Al3Sc (Pm-3m), randomly placed Ar atoms on Sc sites, 5.8 per 100 lattice sites, or 23% of the Sc sites by r²SCAN on PBEsol geometries (remark: many defects may have changed form on relaxing) → approximate relative contribution of scandium to the PDOS at E<sub>F</sub> 61 %, approximate relative contribution of aluminum to the PDOS at E<sub>F</sub> 36 %, approximate relative contribution of argon to the PDOS at E<sub>F</sub> 2 %
RhSi (Pnma), random vacancies on the Si sublattice, 12.0 per 100 lattice sites, or 24% of the Si sites by r²SCAN on PBEsol geometries (remark: the lattice partly rebuilt itself on relaxing; a cell changed shape, which a film might not allow; not fully relaxed) → approximate relative contribution of silicon to the PDOS at E<sub>F</sub> 8 %, approximate relative contribution of rhodium to the PDOS at E<sub>F</sub> 92 %